Computed values

| compound | space group | functional | remark | result |
|---|---|---|---|---|
| CaLaSn6 | P4/mmm, #123 | DFT-r2SCAN | - | elastic constant C11 82.0 GPa; elastic constant C12 41.6 GPa; elastic constant C13 40.8 GPa; elastic constant C33 77.3 GPa; elastic constant C44 29.3 GPa; elastic constant C66 34.8 GPa |
| Li2HfPd2 | I4/mmm, #139 | DFT-r2SCAN | - | Re(ε) at 633 nm -4.6; imaginary relative permittivity (2nk) at 633 nm 11 |
| C2H5N4Cl | P21, #4 | r²SCAN+rVV10 | - | C 2p orbital occupancy per atom 2.8; C 2p-band center vs. VBM (occupied states) -4.97 eV; H 1s orbital occupancy per atom 0.6; H 1s-band center vs. VBM (occupied states) -6.83 eV; N 2p orbital occupancy per atom 3.3; N 2p-band center vs. VBM (occupied states) -5.26 eV |
| Zr2Pt3 | Cmcm, #63 | DFT-r2SCAN | - | density of states at the Fermi energy 0.47 per eV per atom |
| TmVO3 | Pnma | r²SCAN+U | 4f levels left out; 4f moments left out | ∂E_g/∂p -2.2 meV/GPa; theoretical derivative of the band gap with respect to ln V 0.46 eV; theoretical dE_g^dir/d ln V 0.40 eV; d ln M/d ln V 0.29; bulk modulus −V(∂P/∂V) 206 GPa |
| LiAg2PuO4 | P2/m, #10 | DFT-r2SCAN | - | net magnetization 0.0 μB/atom |
| Y2Pd3Al5 | Cmc21, #36 | DFT-r2SCAN | - | density of states at the Fermi energy 0.39 per eV per atom |
| NiAuAl2 | P4/mmm, #123 | DFT-r2SCAN | - | C_abs/V of a small sphere in water (400–700 nm) 17 μm²/μm³; C_abs/V of a small sphere in water (700–1350 nm) 5.5 μm²/μm³ |
| CeNiAsO | P4/nmm, #129 | DFT-r2SCAN | - | net magnetization 0.0 μB/atom |
| Ca2AgWO6 | P21/c, #14 | DFT-r2SCAN | - | size of the spin moment per silver atom with spin-orbit interaction included 0.38 Bohr magnetons |
| RbAgSn2Br6 | R3, #146 | r²SCAN+rVV10 | - | V/N 35 Å^3/atom |
| AgMg2PuO6 | R3, #146 | DFT-r2SCAN | - | average electron effective mass 4.30 m0 |
| CaAuIn2 | Cmcm, #63 | DFT-r2SCAN | - | interband ε_2 at 0.5 eV 36; interband ε_2 at 0.75 eV 38; interband ε_2 at 1 eV 30; interband ε_2 at 1.25 eV 27; interband ε_2 at 1.5 eV 27; interband ε_2 at 2 eV 21 |
| ErAgP2Se6 | P-31c, #163 | r²SCAN+rVV10 | - | valence-band hole effective mass within the ab plane 1.8 m0; hole effective mass along the c axis 1.5 m0 |
| TiRhPdIn | F-43m, #216 | DFT-r2SCAN | - | interband ε_2 at 0.5 eV 60; interband ε_2 at 0.75 eV 46; interband ε_2 at 1 eV 23; interband ε_2 at 1.25 eV 24; interband ε_2 at 1.5 eV 19; interband ε_2 at 2 eV 16 |
| LuAgSn | P63mc, #186 | DFT-HSE06 | - | theoretical bandgap energy 0.0 eV |
| NiPt6Au | P4/mmm, #123 | DFT-r2SCAN | - | formation energy from the elements 0.0 eV/atom |
| MgMnHfS4 | Imma | DFT-r2SCAN | - | rigidity modulus 25.5 GPa; Young's modulus E 68.4 GPa; Poisson's ratio ν 0.34; D_calc 4.29 g/cm^3; bulk modulus −V(∂P/∂V) 71.2 GPa; universal anisotropy 1.2 |
| CsLa2CuSeS3 | Cmcm | r²SCAN+rVV10 | - | electron effective mass m_e* along the a direction 0.44 m0; conduction-band effective mass along b 1.2 m0; conduction-band effective mass along c 2.5 m0 |
| Ag3Cr(PO4)2 | C2/m, #12 | DFT-HSE06 | - | theoretical E_g^dir 3.42 eV |
| WTeSe3Br | P-1 | r²SCAN+rVV10 | - | W 5d orbital occupancy per atom 5.0; Te 5s orbital occupancy per atom 1.9; Te 5s-band center vs. VBM (occupied states) -10.70 eV; Te 5p orbital occupancy per atom 3.7; Te 5p-band center vs. VBM (occupied states) -2.90 eV; Se 4p orbital occupancy per atom 4.1 |
| plutonium(III) oxysulfide (Pu2O2S) | P-3m1, #164 | r²SCAN shifted to the HSE06 gap | - | theoretical absorption threshold measured from the band-gap energy 0.00 eV; direct absorption onset at α = 10 μm⁻¹ 2.30 eV; 589 nm absorption coefficient due to k-conserving transitions 0.00 per μm; ideal solar cell efficiency for a 0.5 μm thick absorber with direct absorption only 16.9 % |
| SrIn6Sn5 | Immm, #71 | DFT-r2SCAN | - | density of states at the Fermi energy 0.51 per eV per atom |
| cobalt(II) chromate (CoCrO4) | Pnma, #62 | r²SCAN+U | - | EFG V_zz (Co) 9.90 ×10²¹ V/m²; Co-site field-gradient asymmetry parameter 0.56; magnitude of the Co quadrupole coupling constant 101 MHz; highest NQR transition frequency for Co 20.8 MHz; EFG V_zz (Cr) -2.58 ×10²¹ V/m²; Cr-site field-gradient asymmetry parameter 0.13 |